First-principles data

With r2SCAN+rVV10 with PBEsol's Born charges and ε∞, we obtain for (Y, F) co-substituted perovskite SrHfO3 (1 Y on Hf sites and 1 F on O sites per 8 formula units) (minimum-energy configuration among those sampled, fully optimized, P1 symmetry, a ≤ b ≤ c in pseudocubic notation, monodomain, clamped-cell response at 0 K) (remark: not checked against measurements) an εr along a between E = −1 and +1 MV/cm of 29.0, an induced polarization along the a axis at 1 MV/cm for the stiffer field polarity of 2.48 μC/cm², a Wst (1 MV/cm, E ∥ a, stiffer sense) of 1.24 J/cm³, a field-induced polarization along a at 1 MV/cm (softer sense) of 2.49 μC/cm² and a dielectric energy density under 1 MV/cm applied in the more polarizable sense along a of 1.24 J/cm³.
Calculations on splitting of CH3CH2C(C)(O)CHCC* into co-products CH3CH2C(C)O* and CHCC* on the (10-15) face of ruthenium with harmonic transition-state theory on rev-vdW-DF2 (remark: this method missed its lab check on barriers) yield a log10(k1/s⁻¹), forward step, T = 200 °C of 4.6, a log10(k1/s⁻¹), forward step, T = 300 °C of 6.2, a log10(k1/s⁻¹), forward step, T = 400 °C of 7.3 and a base-10 logarithm of the per-site reverse rate constant in s⁻¹ at 300 °C and unit coverages of 0.3.
With r²SCAN, we obtain for polar o-Hf0.5Zr0.5O2 co-doped on the cation sublattice with Y (3.12%) and Ta (3.12%) (no applied stress, one SQS realization with cell contents Hf15Zr15YTaO64) (remark: not checked against measurements) a calculated band-gap energy (counting any defect levels) of 4.22 eV.
Calculations on cubic SiC (3C, F-43m) with 6.25% of the silicon atoms replaced by nitrogen (3.0×10²¹ cm⁻³) (neutral dopant in a 3m configuration, repeated periodically, cell clamped at the dopant-free r2SCAN lattice, SO coupling ignored) with TASK on r2SCAN geometries (remark: not checked against measurements) yield a conduction-band shift ΔEc relative to the undoped crystal, aligned at the host cores of 0.264 eV, a spectral weight retained by the conduction band edge of 81 %, a N contribution to the conduction band minimum of 3.0 % and an exchange splitting of the conduction band minimum (minority minus majority spin) of -0.060 eV.
Calculations on an erbium-for-gallium substitution (Er(Ga)) in zinc-blende gallium monoarsenide (space group F-43m) (neutral, defect concentration 1 × 10²⁰ cm⁻³) with HSE06 (partly with r2SCAN force constants) + T-matrix and Boltzmann transport (remark: the same calculation in r2SCAN missed its lab check; from a small supercell, whose images affect the defect strongly) yield a lattice thermal conductivity at 300 K with a boundary scattering length of 20 nm of 5.53 W m⁻¹ K⁻¹, a lattice thermal conductivity at 300 K with a boundary scattering length of 100 nm of 10.1 W m⁻¹ K⁻¹ and a lattice thermal conductivity at 300 K with a boundary scattering length of 1000 nm of 15.3 W m⁻¹ K⁻¹.
With HSE, we obtain for a pair made of a titanium-for-hafnium substitution and a hafnium-site vacancy (Ti(Hf)–V(Hf)) in hafnium dioxide (space group Pca21) (lowest-energy structure taken separately for each charge) (remark: not checked against measurements) a lowest principal value of the elastic dipole tensor for q = -2, EF = E_VBM (positive = expansive) of -6.3 eV, a middle eigenvalue of the elastic dipole tensor, charge state -2, EF at the valence band maximum (positive for lattice expansion) of 5.8 eV and a largest elastic dipole eigenvalue at charge -2, Fermi energy at the valence-band maximum (positive if the lattice expands) of 14.5 eV.
With DD-PBE0 on HSE06 geometries, we obtain for P on Si's site next to P on Si's site in α-quartz SiO2 (space group P3221) (charge +1, spin 1/2, about C1 symmetry, nucleus: P with 4 O at 1.56 to 1.93 Å, part of the defect and with the most spin) (remark: this charge is never the stable one) a spin density integrated over the atom's Voronoi cell of 0.551 electrons.
Calculations on LaPdPb (space group P-62m) (geometry optimized at the r²SCAN level) with PBEsol + Boltzmann transport with a constant relaxation time (remark: the same calculation in r2SCAN missed its lab check on Hall coefficients for a constant mean free path; so anisotropic that a polycrystal's value can lie far from the mean) yield an ordinary Hall coefficient R0 at 295 K in a weak field parallel to a (negative for electron-like carriers) of 5.37 ×10⁻¹⁰ m³/C, an ordinary Hall coefficient R0 in the low-field limit (T = 295 K, H ∥ c, negative for electrons) of -17.1 ×10⁻¹⁰ m³/C and an orientation-averaged normal Hall coefficient at 295 K (low field, negative for n-type conduction) of -2.13 ×10⁻¹⁰ m³/C.
With ωB97M-V/SMD//B3LYP-D4 with 12 explicit outer waters plus a DLPNO-CCSD(T) correction found without them, we obtain for the acid–base equilibrium C2H3O2S⁻ ⇌ H⁺ + C2H2O2S²⁻ in aqueous medium (ligand, in any protonation state: thioglycolate) (remark: the method's mean absolute error on like measurements is 1.0 log units) an ionisation constant pKa at 25 °C of 8.4.
Calculations on an isolated pair of neutral Be and In atoms (lowest electronic state found) with scalar-relativistic r2SCAN yield an energy difference ΔE between the second-lowest and lowest electronic configurations found at a separation of 0.25 Å of 0.27 eV, an energy difference ΔE between the second-lowest and lowest electronic configurations found at a separation of 0.3 Å of 0.70 eV, an energy difference ΔE between the second-lowest and lowest electronic configurations found at a separation of 0.6 Å of 0.59 eV, an energy difference ΔE between the second-lowest and lowest electronic configurations found at a separation of 1.6 Å of 0.81 eV, an energy difference ΔE between the second-lowest and lowest electronic configurations found at a separation of 1.8 Å of 0.29 eV and an energy difference ΔE between the second-lowest and lowest electronic configurations found at a separation of 2 Å of 0.19 eV.
With RPBE, we obtain for O at the Ru(0001)/β-Si3N4(0001) coincidence interface (area per solute 1.58 nm², supercell with 25:3 surface cells, rotation angle 30°, in-plane strains in Si3N4 of 2.6% and 2.6%) (remark: not checked against measurements; an idealized interface, with no sites tried inside the Si3N4) an E_seg at the most stable segregation site, relative to an interstitial site in bulk Ru (negative if bound) of -3.14 eV.
With r²SCAN, we obtain for an O atom (bonded to 4 In; 2.64 Å from the defect) at interstitial H (charge -1; as H on metal; nearest metals In at 1.8 Å, Ga at 2.1 Å, Ga at 2.6 Å, Ga at 2.8 Å and Ga at 2.8 Å) in InGaZnO4 (amorphous, quench rate = 3 K/ps) (remark: not checked against measurements; a learned potential made the glass; usually not the lowest form at this charge; includes a lasting rearrangement of the glass; without the cell's charged background, about 0.2 eV higher per unit of positive charge; with the core hole its sign may differ) an O 1s BE shift (initial state only) vs. mean O BE of the defect-free film of 0.46 eV and an O 1s binding energy shift in the initial-state approximation, relative to the same atom without the defect of -0.31 eV.